Task: estimate the r2SCAN+rVV10 result for polar orthorhombic (Pca2_1) Hf0.5Zr0.5O2, Al on 12.5% of cation sites, Ce on 6.25% of cation sites, compensating O vacancies on 3.12% of O sites (stress-free, one quasi-random Hf13Zr13Al4Ce2O62 cell).
Answer: volumetric mass density 7.624 g/cm^3 and effective polar phonon wavenumber 276 cm⁻¹

Task: estimate the HSE06-D3(BJ)//r2SCAN+rVV10 result for the reaction O-H* + MoO2Cl2 → O-MoO2Cl* + HCl on hydroxylated m-HfO2(-111) (2.3 terminal OH/nm², 2.3 bridging OH/nm²) (1.31 nm² cell) (remark: not checked against measurements).
Answer: ΔEr for forming the adsorbed products from the non-interacting reactants -2.35 eV, reaction energy from the separated reactants to the separated products -1.81 eV and gaseous product desorption energy 0.54 eV

Q: What does ωB97M-V/SMD//B3LYP-D4 give for In–P bond oxidation in In(OH)2(H2O)-PH2 (InP cluster model) by aqueous Cl2 (3 further explicit waters, etchant at 1 mol/L, multistep oxidation) (remark: this method missed its lab check; rough, as its top isn't a saddle; the metal has fewer neighbors than in many solids, so may react far more easily than its film; the metal may hold too few waters; ωB97M-V's barriers on metals are below measured ones)?
A: The in vacuo electronic energy contribution to the free energy of activation at 25 °C is -142.5 kJ/mol, the continuum solvation contribution to the Gibbs energy of activation at 25 °C is 78.5 kJ/mol, the contribution of the zero-point energy change to the free energy of activation at 25 °C is 11.9 kJ/mol, the thermal enthalpy term in the activation free energy at 25 °C is -4.9 kJ/mol and the entropy correction (-TΔS) to the Gibbs activation energy at 25 °C is 64.8 kJ/mol.

Task: estimate the optB88-vdW//rev-vdW-DF2 result for the reaction CCCC* → 2 C2* on Si-terminated TaSi2(10-12) (remark: the same calculation in rev-vdW-DF2 missed its lab check).
Answer: activation energy from the adsorbed reactant 1.39 eV

Task: estimate the r2SCAN + spin-orbit coupling result for Ni3CdN (space group Pm-3m) (r2SCAN structure).
Answer: resistivity–mean free path product, constant-λ approximation 13.8 ×10⁻¹⁶ Ω m²

Q: What does transition-state theory on r2SCAN+rVV10 give for the reaction O-[C4H12NSi]* + MoCl5 → O-MoCl4* + [C4H12NSi]Cl at a full inhibitor layer of bis(dimethylamino)dimethylsilane (bound by SiMe2(NMe2)2 + H* → SiC4H12N* + C2H7N; 1.4 per nm²) on Cu2O(100) slab with 5.6 bridge-bonded OH per nm² (native Cu oxide model) (1.43 nm² cell, gas at 10 Pa) (remark: not checked against measurements; with estimated vibrations)?
A: The base-10 logarithm of the Arrhenius A factor for reaction from the adsorbed precursor state in s⁻¹ at 400 °C is 13.5 and the log10 of the first-order rate constant for reaction of the adsorbed species, in s⁻¹, at 400 °C is -1.9.

Task: estimate the PBEsol on rescaled r2SCAN geometries result for a free-standing 0.76 nm thick (110) film of Cu (space group Fm-3m) (6 atomic layers, 300 K, current along [001]) (remark: not checked against measurements).
Answer: width-normalized ballistic conductance 10.3 G₀/nm, area-specific ballistic conductance G_bal/A 1.06 ×10¹⁵ S/m², specific ballistic conductance (G/A) divided by its bulk value 0.947 and σ/σ_bulk in the constant relaxation time approximation with τ = τ_bulk 0.772

Q: What does PBEsol on HSE06 geometries give for In_i in InP (charge +2, spin 1/2, about Td symmetry, nucleus: In with 4 P at 2.54 to 2.64 Å, 5.26 Å from the atom with the most spin, mean of 4 alike) (remark: the isotropic part lacks core polarization)?
A: The isotropic hyperfine coupling constant a_iso for ¹¹⁵In is 359 MHz and the axial hyperfine parameter b for indium-115 (with A∥ = a + 2b) is 25.2 MHz.